DFT results

r2SCAN shifted to the HSE06 gap run on Na₃Y₃NpS₈ [R-3m] finished: n_o(589 nm) = 2.28, refractive index at 589 nm for light polarized along c = 2.11
r2SCAN shifted to the HSE06 gap run on NaWSbO₆ [Imma] finished: RI at 589 nm (along a) = 1.97, n (E ∥ b, λ = 589 nm) = 2.08, refractive index at 589 nm for light polarized along c = 2.00
r2SCAN+rVV10 shifted to the HSE06 gap run on BaHCl3 [P21/c] finished: refractive index (589 nm, nearly ⊥ bc plane) = 1.68, n (E ∥ b, λ = 589 nm) = 1.72, principal refractive index at 589 nm (axis inclined 8° to c) = 1.83
r2SCAN shifted to the HSE06 gap run on KNd₂CuS₄ [Cmcm] finished: RI at 589 nm (along a) = 2.56, n (E ∥ b, λ = 589 nm) = 2.46, refractive index at 589 nm for light polarized along c = 2.65
r2SCAN+rVV10 shifted to the HSE06 gap run on SrYBr₅ [P2₁/m] finished: refractive index for 589 nm light polarised at an angle of 32° to the a-axis = 1.92, n (E ∥ b, λ = 589 nm) = 1.93, principal refractive index at 589 nm (axis inclined 31° to c) = 1.95
r2SCAN+rVV10 shifted to the HSE06 gap run on NaHg₂GaCl₄ [P1] finished: refractive index approximately perpendicular to (001) at a wavelength of 589 nm = 1.96, RI at 589 nm (vibration direction 30° from b) = 2.03, refractive index for 589 nm light polarised at an angle of 3° to the a-axis = 2.28
r2SCAN+U+rVV10 shifted to the HSE06 gap run on CsMnSeBr6 [P1] finished: principal refractive index at 589 nm (axis inclined 41° to c) = 1.67, refractive index for 589 nm light polarised at an angle of 40° to the a-axis = 2.45, RI at 589 nm (vibration direction 33° from b) = 2.52
r2SCAN shifted to the HSE06 gap + SOC run on Cs₂PaSI₅ [I4mm] finished: n_o(589 nm) = 2.11, refractive index at 589 nm for light polarized along c = 2.13
r2SCAN+rVV10 shifted to the HSE06 gap run on KAg2PSe4 [I-42m] finished: n_o(589 nm) = 2.90, refractive index at 589 nm for light polarized along c = 2.63
r2SCAN+rVV10 shifted to the HSE06 gap run on GeAsP [P1] finished: principal refractive index at 589 nm (axis inclined 23° to c) = 4.25, RI at 589 nm (vibration direction 34° from b) = 4.70, refractive index for 589 nm light polarised at an angle of 36° to the a-axis = 4.89
r2SCAN+rVV10 shifted to the HSE06 gap run on C5H8F4N2O [C2/c] finished: principal refractive index at 589 nm (axis inclined 13° to c) = 1.55, n (E ∥ b, λ = 589 nm) = 1.57, refractive index for 589 nm light polarised at an angle of 30° to the a-axis = 1.60
r2SCAN+rVV10 shifted to the HSE06 gap run on C6H2N3Cl3 [P21] finished: RI at 589 nm (along a) = 1.64, n (E ∥ b, λ = 589 nm) = 1.93, refractive index n for 589 nm light polarised normal to (001) = 2.28